Computed values

* C4H5Br3O3 (P-1), at 6 GPa: rVV10 cell volume per atom 11 Å³/atom
* Al2Ge2Te7 (C2/m): PET-OMat-S (machine-learned potential) cell volume per atom 32 Å³/atom